Simulation summary

1. TlCoBr4 in P-1, triclinic: r2SCAN+U+rVV10 volume 32.5 Å³ per atom
2. Pd2Cu2AgAu2 in C2/m, monoclinic: DFT-r2SCAN mean Bader atomic volume of palladium 15.8 Å^3, mean Bader atomic volume of copper 11.3 Å^3, mean Bader atomic volume of silver 15.1 Å^3, mean Bader atomic volume of gold 18.0 Å^3
3. YAgS2 in Pnma, orthorhombic: DFT-r2SCAN b-axis electron effective mass 0.54 m_0, electron effective mass along c 3.0 m_0, electron m* (∥ a) 4.2 m_0
4. Hf4VN4 in I4/m, tetragonal: DFT-r2SCAN absolute value of the nuclear quadrupole coupling constant of vanadium 3.91 MHz, max. NQR freq. (V) 0.838 MHz, principal EFG component V_zz at the N site 0.81 ×10²¹ V/m², asymmetry parameter of the electric field gradient at N 0.84, absolute value of the nuclear quadrupole coupling constant of nitrogen 0.402 MHz, max. NQR freq. (N) 0.386 MHz
5. Na2NiHfO4 in P2/m: r2SCAN+U b-axis electron effective mass 6.7 m_0, electron effective mass along c 12 m_0
6. Rb2NaFeF6 in Fm-3m: r2SCAN+U shear modulus of elasticity 28.4 GPa, modulus of elasticity 71.1 GPa, Poisson's ratio ν 0.25, calculated density 4.01 g/cc, hydrostatic bulk modulus 47.8 GPa, universal anisotropy index A^U 0.02
7. Y2IrCu2 in C2/c, monoclinic: DFT-r2SCAN density of states at the Fermi level with spin-orbit coupling 0.45 per eV per atom, cohesive energy per atom with spin-orbit coupling (SOC) 4.93 eV atom⁻¹
8. Nb6Sn5 in Immm, orthorhombic: DFT-r2SCAN mean Bader atomic volume of niobium 17.2 Å^3, mean Bader atomic volume of tin 23.7 Å^3
9. La2IrSi2 in C2/m, monoclinic: DFT-r2SCAN Drude plasma frequency 2.50 eV, root-mean-square Fermi velocity 2.67 ×10⁵ m/s, bulk resistivity × electron mean free path 24.0 ×10⁻¹⁶ Ω m², smallest principal plasma frequency 1.95 eV, largest principal plasma frequency 2.80 eV, ρλ product along the best axis 20.3 ×10⁻¹⁶ Ω m²
10. vacancy-ordered double perovskite Cs2RhCl6: r2SCAN+rVV10 formation energy from the elements -1.57 eV atom⁻¹
11. PdSCl2 in P-1, triclinic: r2SCAN+rVV10 energy above the hull (EAH) 14 meV/atom, cohesive energy 3.07 eV atom⁻¹, calculated density 3.91 g/cc
12. Nb6VRh in Pm-3: DFT-r2SCAN principal EFG component V_zz at the Nb site 12.6 ×10²¹ V/m², asymmetry parameter of the electric field gradient at Nb 0.02, absolute value of the nuclear quadrupole coupling constant of niobium 97.5 MHz, max. NQR freq. (Nb) 16.2 MHz, principal EFG component V_zz at the V site 0.00 ×10²¹ V/m², principal EFG component V_zz at the Rh site 0.00 ×10²¹ V/m²
13. LaMg2Ga6 in Immm: DFT-r2SCAN partial DOS of La 5d states at E_F per eV and La atom 0.58, partial DOS of La 4f states at E_F per eV and La atom 0.11, partial DOS of Ga 4s states at E_F per eV and Ga atom 0.030, partial DOS of Ga 4p states at E_F per eV and Ga atom 0.30
14. Y6BiAs3Se2 in C2/m: r2SCAN+rVV10 imaginary part of the dielectric constant due to interband transitions at 3 eV 8.8, imaginary part of the dielectric constant due to interband transitions at 5 eV 8.8
15. Cs3Sr2F7 in I4/mmm, tetragonal: DFT-r2SCAN in-plane electron effective mass m*_ab 0.47 m_0, electron effective mass along c 0.63 m_0
16. Ti6Ga2O in Fm-3m, cubic: DFT-r2SCAN shortest Ti–O bond length 2.10 angstrom, shortest Ti–Ga bond length 2.86 angstrom